Calculated properties

When HfU2 (No. 191) is calculated with PBEsol, the E_f is 0.1 eV per atom.
We ran PBEsol on TcKCl6 (No. 166) and found that its E_f is -1.0 eV per atom.
We ran PBEsol on Ni5AgCu4Sb2 (Cm) and found that its E_f is 0.0 eV per atom.
We ran vdW-DF-cx on SnIn2 (No. 225) and found that its E_f is 0.1 eV per atom.
We ran BLYP on Sn2HgNa6 (No. 12) (remark: doubtful: it includes the strain energy of another functional's geometry) and found that its E_f is -0.2 eV per atom.
When FeTe5 (No. 65) is calculated with rMS-RPBEl (remark: doubtful: it includes the strain energy of another functional's geometry), the E_f is 0.0 eV per atom.
We ran PBEsol on Pt5Al (P4/mmm) and found that its E_f is -0.4 eV per atom.
We ran SCAN+rVV10 on ZnHgAs2P2 (C2) (C2 order with 83% unlike pairs) (remark: doubtful: it includes the strain energy of another functional's geometry) and found that its E_f is 0.0 eV per atom.
We ran PBEsol on H6FeO3F3 (No. 160) (remark: not the ground state) and found that its E_f is -1.5 eV per atom.
We ran optPBE-vdW on Np2Rh2Sn (P4/mbm) and found that its E_f is -0.4 eV per atom.
When Hf3Co4Ge4 (Immm) is calculated with PBEsol, the E_f is -0.7 eV per atom.
When KLiCrO4 (I-4) is calculated with r²SCAN+rVV10 (remark: doubtful: it includes the strain energy of another functional's geometry), the E_f is -2.1 eV per atom.
We ran MACE-MPA-0 (machine-learned potential) on NiY5Te4 (No. 87) and found that its E_f is -1.2 eV per atom.
When Ni4Pd3 (No. 44) (ferromagnetic) is calculated with PBEsol, the E_f is 0.0 eV per atom.
We ran PBEsol on CuNi2Se6 (No. 12) and found that its E_f is -0.2 eV per atom.
We ran MACE-MPA-0 (machine-learned potential) on Ni4FeOs (No. 47) and found that its E_f is 0.0 eV per atom.
When LuNi7O12 (Im-3) is calculated with r2SCAN, the E_f is -1.4 eV per atom.
When Ru8Ni (I4/mmm) is calculated with PBEsol, the E_f is 0.1 eV per atom.
When NbTaS (No. 99) is calculated with vdW-DF-cx, the E_f is -0.8 eV per atom.
When Cs2N3I (No. 127) is calculated with PBEsol+D3(BJ), the E_f is -1.0 eV per atom.
We ran PET-OMat-S (machine-learned potential) on PtRu3 (No. 139) and found that its E_f is 0.1 eV per atom.
When Ti2Ta (No. 65) is calculated with LDA (remark: doubtful: it includes the strain energy of another functional's geometry), the E_f is 0.1 eV per atom.
When WMoSi3C5 (R3m) is calculated with HSE06 (remark: doubtful: it includes the strain energy of another functional's geometry), the E_f is 0.2 eV per atom.
We ran HSE06 on SnCr4 (No. 87) and found that its E_f is 1.0 eV per atom.